According to rVV10, trigonal Zr₃STe₅ in P3m1, No. 156 has a second-order elastic constant C33 of 40.76 GPa, a second-order elastic constant C44 of 12.75 GPa and a Poisson's ratio from the Hill-averaged bulk and shear moduli of 0.247. At the LC-ωPBE level, tetragonal Cu₂GaBS₄ in I4̄, No. 82 shows a second-order elastic constant C33 of 165.0 GPa, a second-order elastic constant C44 of 72.13 GPa, a Poisson's ratio from the Hill-averaged bulk and shear moduli of 0.288, a longitudinal sound velocity vl (polycrystalline) of 6.488 km/s, a polycrystalline transverse sound velocity of 3.539 km/s and a Debye characteristic temperature from elastic data of 467.1 K. At the Hartree-Fock level, CdZn3O4 in R3m shows a second-order elastic constant C33 of 262.1 GPa, a second-order elastic constant C44 of 34.54 GPa, a Poisson's ratio from the Hill-averaged bulk and shear moduli of 0.350, a longitudinal sound velocity vl (polycrystalline) of 5.761 km/s, a polycrystalline transverse sound velocity of 2.766 km/s and a Debye characteristic temperature from elastic data of 391.5 K. According to GGA-PBEsol, RuIrCu in P4/nmm has a second-order elastic constant C33 of 334.2 GPa, a second-order elastic constant C44 of 172.0 GPa, an orientationally averaged unscreened plasma frequency of 6.208 eV, a Drude plasma frequency for light polarized in the basal plane of 6.802 eV, a ħω_p,c of 4.805 eV and a bulk resistivity × MFP, directional mean of 6.955 10⁻¹⁶ Ω m². At the GGA-PBEsol level, trigonal Ag₄In₃GaO₈ in P3̄m1, No. 164 shows a second-order elastic constant C33 of 345.7 GPa, a second-order elastic constant C44 of 12.12 GPa and a Poisson's ratio from the Hill-averaged bulk and shear moduli of 0.382. At the GGA-PBEsol level, tetragonal Hf₂ZrAgN in P4/mmm, No. 123 shows a second-order elastic constant C33 of 326.8 GPa, a second-order elastic constant C44 of 72.15 GPa, an orientationally averaged unscreened plasma frequency of 4.097 eV, a Drude plasma frequency for light polarized in the basal plane of 3.990 eV, a ħω_p,c of 4.304 eV and a bulk resistivity × MFP, directional mean of 14.33 10⁻¹⁶ Ω m². At the GGA-PBEsol level, tetragonal BeCu₂SiS₄ in I4̄2m, No. 121 shows a second-order elastic constant C33 of 137.6 GPa, a second-order elastic constant C44 of 57.83 GPa, a Poisson's ratio from the Hill-averaged bulk and shear moduli of 0.306, a longitudinal sound velocity vl (polycrystalline) of 6.429 km/s, a polycrystalline transverse sound velocity of 3.400 km/s and a Debye characteristic temperature from elastic data of 446.2 K. According to GGA-PBEsol, tetragonal Ni₂AuZn₃ in P4/mmm, No. 123 has a second-order elastic constant C33 of 169.2 GPa, a second-order elastic constant C44 of 60.69 GPa, a Poisson's ratio from the Hill-averaged bulk and shear moduli of 0.372, a longitudinal sound velocity vl (polycrystalline) of 4.436 km/s, a polycrystalline transverse sound velocity of 2.002 km/s and a Debye characteristic temperature from elastic data of 287.3 K. According to GGA-PBEsol, LaPdAs in I41md has a second-order elastic constant C33 of 191.7 GPa, a second-order elastic constant C44 of 31.50 GPa, a Poisson's ratio from the Hill-averaged bulk and shear moduli of 0.343, a longitudinal sound velocity vl (polycrystalline) of 4.381 km/s, a polycrystalline transverse sound velocity of 2.140 km/s and a Debye characteristic temperature from elastic data of 255.4 K. At the GGA-PBEsol level, tetragonal Al₂Sc₂Zr in I4/mmm, No. 139 shows a second-order elastic constant C33 of 113.5 GPa, a second-order elastic constant C44 of 65.00 GPa, an orientationally averaged unscreened plasma frequency of 4.720 eV, a Drude plasma frequency for light polarized in the basal plane of 5.352 eV, a ħω_p,c of 3.090 eV and a bulk resistivity × MFP, directional mean of 10.05 10⁻¹⁶ Ω m². At the LDA level, trigonal ZnSnSeO₆ in P312, No. 149 shows a second-order elastic constant C33 of 196.7 GPa, a second-order elastic constant C44 of 29.48 GPa, a Poisson's ratio from the Hill-averaged bulk and shear moduli of 0.353, a longitudinal sound velocity vl (polycrystalline) of 5.949 km/s, a polycrystalline transverse sound velocity of 2.836 km/s and a Debye characteristic temperature from elastic data of 432.3 K. At the GGA-PBEsol level, HfTaNbC3 in P3m1 shows a second-order elastic constant C33 of 548.6 GPa, a second-order elastic constant C44 of 249.3 GPa, an orientationally averaged unscreened plasma frequency of 5.768 eV, a Drude plasma frequency for light polarized in the basal plane of 5.924 eV, a ħω_p,c of 5.444 eV and a bulk resistivity × MFP, directional mean of 11.03 10⁻¹⁶ Ω m². At the GGA-PBEsol level, MgCd2SSe2 in P3m1 shows a second-order elastic constant C33 of 118.5 GPa, a second-order elastic constant C44 of 38.00 GPa, a Poisson's ratio from the Hill-averaged bulk and shear moduli of 0.283, a longitudinal sound velocity vl (polycrystalline) of 4.558 km/s, a polycrystalline transverse sound velocity of 2.505 km/s and a Debye characteristic temperature from elastic data of 302.7 K. According to GGA-PBEsol, tetragonal SrMo₂Si₂C in P4/mmm, No. 123 has a second-order elastic constant C33 of 233.2 GPa, a second-order elastic constant C44 of 89.05 GPa, a Poisson's ratio from the Hill-averaged bulk and shear moduli of 0.226, a longitudinal sound velocity vl (polycrystalline) of 7.034 km/s, a polycrystalline transverse sound velocity of 4.184 km/s and a Debye characteristic temperature from elastic data of 545.4 K. According to GGA-PBEsol, tetragonal Ag₃SbTe₄ in I4̄2m, No. 121 has a second-order elastic constant C33 of 54.84 GPa, a second-order elastic constant C44 of 16.53 GPa, a Poisson's ratio from the Hill-averaged bulk and shear moduli of 0.388, a longitudinal sound velocity vl (polycrystalline) of 3.173 km/s, a polycrystalline transverse sound velocity of 1.358 km/s and a Debye characteristic temperature from elastic data of 144.0 K. According to GGA-PBEsol, tetragonal ZnPbBi₂ in I4̄2d, No. 122 has a second-order elastic constant C33 of 49.80 GPa, a second-order elastic constant C44 of 16.71 GPa, a Poisson's ratio from the Hill-averaged bulk and shear moduli of 0.351, a longitudinal sound velocity vl (polycrystalline) of 2.582 km/s, a polycrystalline transverse sound velocity of 1.237 km/s and a Debye characteristic temperature from elastic data of 126.1 K.